Computed values

r2SCAN+D3(BJ) predicts that Hf substituting for Zr (4-fold site) in Zr3Ge2 (space group P4/mbm) (1 in 18) has a DOS near E_F (about ±0.4 eV) of 0.669 states/eV per atom.

LDA predicts that a neutral missing Bi atom in La2Pd2Bi (space group P4/mbm, tetragonal) (30-atom simulation cell) has a DOS near E_F (about ±0.4 eV) of 0.633 states/eV per atom.

HISS gives BaSr4Ca8 (space group C2/m, monoclinic) a DOS near E_F (about ±0.4 eV) of 0.902 states/eV per atom.

r2SCAN gives In6N3PAs2 (space group P3m1, trigonal) a DOS near E_F (about ±0.4 eV) of 0.115 states/eV per atom.

HSEsol gives Rh-site Ni in Ba2RuRhGe2 (space group P-4m2, tetragonal) (1-in-4 replacement) a DOS near E_F (about ±0.4 eV) of 0.506 states/eV per atom.

r2SCAN gives a neutral Mo vacancy (site 1 of 2) in Mo2VSnS8 (space group P3m1) (36-atom cell) a DOS near E_F (about ±0.4 eV) of 0.168 states/eV per atom, a spin polarization near the Fermi level of -5.00 %, a total spin magnetic moment of the cell of 3.053 μB and a maximum spin magnetic moment on a single atom of 1.072 μB.

r2SCAN gives Fe-site Na in tetragonal FeSi2 (12.5% Na substitution) a DOS near E_F (about ±0.4 eV) of 0.266 states/eV per atom, a spin polarization near the Fermi level of 39.75 %, a total spin magnetic moment of the cell of 3.204 μB and a maximum spin magnetic moment on a single atom of 0.891 μB.

r2SCAN-L predicts that Cu-site Si in CsCl-type PdCu (25% Si substitution) has a DOS near E_F (about ±0.4 eV) of 0.389 states/eV per atom.

PBEsol predicts that Zn-site Cd in Ca3Cu2Zn2Sb4 (space group P-3m1, trigonal) (1-in-6 replacement) (remark: doubtful: the average over energy may be far from the value at the Fermi level itself, and can even change the other way) has a DOS near E_F (about ±0.4 eV) of 0.142 states/eV per atom.

PBEsol predicts that Sc4O (space group C2/c, monoclinic) has a DOS near E_F (about ±0.4 eV) of 1.364 states/eV per atom.

r2SCAN+SOC predicts that Sc2Ir3Ga (space group P-3m1, trigonal) has a DOS near E_F (about ±0.4 eV) of 0.162 states/eV per atom.

r2SCAN predicts that neutral Li at an interstitial site in Si6C5Ge (space group P-4m2, tetragonal) (48-atom simulation cell) has a DOS near E_F (about ±0.4 eV) of 0.086 states/eV per atom.

rev-vdW-DF2 gives PtPdTeSe3 (space group Pc, monoclinic) a DOS near E_F (about ±0.4 eV) of 0.322 states/eV per atom.

HSE06 predicts that neutral O at an interstitial site in Ta2NbN3 (space group P6_3/mmc, hexagonal) (48-atom simulation cell) has a DOS near E_F (about ±0.4 eV) of 0.205 states/eV per atom.

vdW-DF3-opt1 predicts that ZrWGe (space group Pnma, orthorhombic) has a DOS near E_F (about ±0.4 eV) of 0.432 states/eV per atom.

r2SCAN predicts that Fe4PtPd3 (space group Cmmm, orthorhombic) has a DOS near E_F (about ±0.4 eV) of 0.599 states/eV per atom, a spin polarization near the Fermi level of -56.97 % and a maximum spin magnetic moment on a single atom of 3.174 μB.

r2SCAN gives Co-site Sn in L12 TaCo3 (space group Pm-3m, cubic) (1-in-24 replacement) a DOS near E_F (about ±0.4 eV) of 0.749 states/eV per atom.

r2SCAN gives Fe-site Mo in MnFe2Co3Ni6 (space group P2/m, monoclinic) (1-in-4 replacement) a DOS near E_F (about ±0.4 eV) of 0.704 states/eV per atom, a spin polarization near the Fermi level of -36.84 %, a total spin magnetic moment of the cell of 31.96 μB and a maximum spin magnetic moment on a single atom of 3.566 μB.

r2SCAN predicts that a neutral missing Nb atom in Nb2Co3Cu (space group R-3m, rhombohedral) (24-atom simulation cell) has a DOS near E_F (about ±0.4 eV) of 0.900 states/eV per atom, a spin polarization near the Fermi level of -1.95 %, a total spin magnetic moment of the cell of 20.43 μB and a maximum spin magnetic moment on a single atom of 1.770 μB.

PBEsol predicts that a neutral missing Sn atom in La5CoSn (space group P4/mmm, tetragonal) (28-atom simulation cell) has a DOS near E_F (about ±0.4 eV) of 1.244 states/eV per atom.

rMS-RPBEl predicts that SrIrSiGe2 (space group Fmm2, orthorhombic) has a DOS near E_F (about ±0.4 eV) of 0.364 states/eV per atom.

HSE06 gives SnMoTe4 (space group P-6m2) (remark: doubtful) a DOS near E_F (about ±0.4 eV) of 0.324 states/eV per atom.

PBEsol gives Ni-site Cu in HfNi2Si2 (space group I4/mmm, tetragonal) (25% Cu substitution) a DOS near E_F (about ±0.4 eV) of 0.438 states/eV per atom.

TM gives Ru-site Ni in MgSc3Ru2 (space group P4/mmm, tetragonal) (1-in-8 replacement) a DOS near E_F (about ±0.4 eV) of 0.554 states/eV per atom.